Computed values

CaF2 in Fm-3m, Va_Ca, total spin moment of 0 μB in the 0 charge state and 1 μB in the -1 charge state; HISS (remark: a lower electronic state was found; such values missed their lab check); vertical emission energy if radiative (electron capture at charge 0) 2.23 eV; vertical photoionization energy (hole release from charge 0) 8.37 eV
HfZrO4 in Pc, interstitial N, net spin 0 μB at charge +5 and 1 μB at charge +4, in a metastable form at charge +5; r²SCAN (remark: one charge is never the lowest (negative U); an unsure charge correction; one charge would lose its carrier to a band; a lower structure may be missing; such energies were too low in their lab check); vertical emission energy if radiative (electron capture at charge +5) 3.42 eV
anatase TiO2 in I4_1/amd, N_O, spin magnetic moments of 1 and 0 μB in charge states +2 and +1, respectively, metastable in charge state +2; r²SCAN (remark: one charge is never the lowest (negative U); the host also self-traps holes; such energies were too low in their lab check); vertical emission energy if radiative (hole capture at charge +1) 0.46 eV
β-Ga2O3 in C2/m, Sb on Ga's site, on the Ga site with 6 O neighbours at a mean 2.00 Å, net spin 0 μB at charge +2 and 1 μB at charge +1; DD-r2SCAN (remark: one charge is never the lowest (negative U); the host also self-traps holes; such values missed their lab check); vertical emission energy if radiative (hole capture at charge +1) 3.01 eV
alpha-Al2O3 in R-3c, Va_O-Ga_Al complex, total spin moment of 1 μB in the +1 charge state and 0 μB in the 0 charge state; r²SCAN (remark: one charge is never the lowest (negative U); such energies were too low in their lab check); vertical emission energy if radiative (electron capture at charge +1) 2.93 eV; vertical photoionization energy (electron release from charge 0) 6.42 eV; vertical emission energy if radiative (hole capture at charge 0) 0.73 eV; vertical photoionization energy (hole release from charge +1) 4.22 eV
α-quartz SiO2 in P3_221, Sn_Si-P_Si complex, total spin moment of 0 μB in the +1 charge state and 1 μB in the 0 charge state; HSE06 (remark: such energies were too low in their lab check); vertical emission energy if radiative (electron capture at charge +1) 1.23 eV; vertical photoionization energy (electron release from charge 0) 5.03 eV; vertical emission energy if radiative (hole capture at charge 0) 2.79 eV; vertical photoionization energy (hole release from charge +1) 6.59 eV
diamond cubic Si in Fd-3m, As on Si's site next to interstitial Cl, net spin 1 μB at charge +1 and 0 μB at charge 0, in a metastable form at charge 0; HSE06 (remark: one charge is never the lowest (negative U); such energies were too low in their lab check); vertical emission energy if radiative (electron capture at charge +1) 0.14 eV; vertical photoionization energy (electron release from charge 0) 0.64 eV; vertical emission energy if radiative (hole capture at charge 0) 0.50 eV; vertical photoionization energy (hole release from charge +1) 1.01 eV
m-ZrO2, Mn_Zr, total spin moment of 3 μB in the 0 charge state and 4 μB in the -1 charge state; HSE06 (remark: the host also self-traps holes; such energies were too low in their lab check); vertical emission energy if radiative (hole capture at charge -1) 0.65 eV; vertical photoionization energy (hole release from charge 0) 3.27 eV
A-La2O3, vanadium substitutional on lanthanum, total spin moment of 1 μB in the +3 charge state and 0 μB in the +2 charge state; HSE06 (remark: such energies were too low in their lab check); vertical emission energy if radiative (electron capture at charge +3) 3.58 eV
Si2N2O in Cmc2_1, Ti_Si, spin magnetic moments of 2 and 1 μB in charge states -2 and -3, respectively, metastable in charge state -2; HISS (remark: one charge is never the lowest (negative U); such values missed their lab check); vertical emission energy if radiative (electron capture at charge -2) 1.61 eV; vertical photoionization energy (electron release from charge -3) 4.19 eV; vertical emission energy if radiative (hole capture at charge -3) 3.24 eV; vertical photoionization energy (hole release from charge -2) 5.82 eV
monoclinic HfO2 in P2_1/c, Va_O-Y_Hf complex, O site in a shell of 3 Hf, mean radius 2.08 Å, charge states 0 and -1 with net moments of 1 μB and 0 μB respectively; HISS (remark: the host also self-traps holes; such values missed their lab check); vertical emission energy if radiative (hole capture at charge -1) 4.17 eV; vertical photoionization energy (hole release from charge 0) 6.16 eV
4H-SiC in P63mc, O on C's site next to a vacancy of C, on the hexagonal site of C and the quasi-cubic site of C, net spin 1 μB at charge +3 and 0 μB at charge +2; HSE06 (remark: one charge is never the lowest (negative U); the pair isn't bound at some charges; such energies were too low in their lab check); vertical emission energy if radiative (electron capture at charge +3) 2.30 eV; vertical photoionization energy (hole release from charge +3) 0.84 eV
InGaZnO4 in P2/m, O_i-Hf_In complex, cation-ordered structure, In site coordinated by 6 O, average distance 2.19 Å, total magnetic moment 1 μB for q = +2 and 0 μB for q = +1; HSE06 (remark: such energies were too low in their lab check); vertical emission energy if radiative (electron capture at charge +2) 0.97 eV; vertical photoionization energy (hole release from charge +2) 2.05 eV
hafnon (HfSiO4), Si_Hf, total spin moment of 1 μB in the +1 charge state and 0 μB in the 0 charge state; HISS (remark: the same atoms are lower as another defect; such values missed their lab check); vertical emission energy if radiative (electron capture at charge +1) 5.51 eV; vertical photoionization energy (hole release from charge +1) 2.70 eV
GaN, F_i-Li_Ga complex, total spin moment of 0 μB in the +1 charge state and 1 μB in the 0 charge state; DD-r2SCAN (remark: the same atoms are lower as another defect; the spin is unsure; may be a broken-symmetry spin state; such values missed their lab check); vertical emission energy if radiative (electron capture at charge +1) 2.15 eV; vertical photoionization energy (hole release from charge +1) 1.54 eV
cubic BAs in F-43m, Ge_B, total spin moment of 0 μB in the +1 charge state and 1 μB in the 0 charge state; r²SCAN (remark: one charge would lose its carrier to a band; such energies were too low in their lab check); vertical emission energy if radiative (hole capture at charge 0) 1.37 eV
C in Fd-3m, interstitial N, net spin 0 μB at charge +1 and 1 μB at charge 0; r²SCAN (remark: such energies were too low in their lab check); vertical emission energy if radiative (electron capture at charge +1) 3.96 eV; vertical photoionization energy (electron release from charge 0) 4.23 eV; vertical emission energy if radiative (hole capture at charge 0) 0.13 eV; vertical photoionization energy (hole release from charge +1) 0.40 eV
wurtzite ZnO, Tc on Zn's site, net spin 2 μB at charge +3 and 1 μB at charge +2; HISS (remark: the spin is unsure; such values missed their lab check); vertical emission energy if radiative (electron capture at charge +3) 0.93 eV; vertical photoionization energy (electron release from charge +2) 2.84 eV; vertical emission energy if radiative (hole capture at charge +2) 0.62 eV; vertical photoionization energy (hole release from charge +3) 2.53 eV
AlN, Va_Al-Ca_Al complex, spin magnetic moments of 2 and 1 μB in charge states -2 and -3, respectively, metastable in charge state -2; HSE06 (remark: the pair isn't bound at some charges; such energies were too low in their lab check); vertical emission energy if radiative (electron capture at charge -2) 2.19 eV; vertical photoionization energy (electron release from charge -3) 3.61 eV; vertical emission energy if radiative (hole capture at charge -3) 1.98 eV; vertical photoionization energy (hole release from charge -2) 3.40 eV
beta-Si3N4, Mg_Si-Hf_Si complex, total spin moment of 0 μB in the 0 charge state and 1 μB in the -1 charge state; DD-r2SCAN (remark: such values missed their lab check); vertical emission energy if radiative (electron capture at charge 0) 2.04 eV; vertical photoionization energy (hole release from charge 0) 4.91 eV
MgO, Va_Mg, total spin moment of 1 μB in the -1 charge state and 0 μB in the -2 charge state; HISS (remark: such values missed their lab check); vertical emission energy if radiative (electron capture at charge -1) 4.57 eV; vertical photoionization energy (electron release from charge -2) 7.56 eV; vertical emission energy if radiative (hole capture at charge -2) 0.25 eV; vertical photoionization energy (hole release from charge -1) 3.24 eV
h-BN in P63/mmc, vacancy of N, net spin 1 μB at charge 0 and 0 μB at charge -1; DD-r2SCAN (remark: such values missed their lab check); vertical emission energy if radiative (electron capture at charge 0) 0.94 eV; vertical photoionization energy (electron release from charge -1) 2.53 eV; vertical emission energy if radiative (hole capture at charge -1) 4.21 eV; vertical photoionization energy (hole release from charge 0) 5.79 eV
GaAs, Ir_Ga, total spin moment of 1 μB in the +1 charge state and 2 μB in the 0 charge state; HISS (remark: the spin is unsure; such values missed their lab check); vertical emission energy if radiative (electron capture at charge +1) 1.01 eV; vertical photoionization energy (electron release from charge 0) 1.35 eV; vertical emission energy if radiative (hole capture at charge 0) 0.37 eV; vertical photoionization energy (hole release from charge +1) 0.71 eV
GaP, Sn_P, total spin moment of 1 μB in the 0 charge state and 0 μB in the -1 charge state; DD-r2SCAN (remark: such values missed their lab check); vertical emission energy if radiative (electron capture at charge 0) 1.51 eV; vertical photoionization energy (electron release from charge -1) 1.95 eV; vertical emission energy if radiative (hole capture at charge -1) 0.40 eV; vertical photoionization energy (hole release from charge 0) 0.84 eV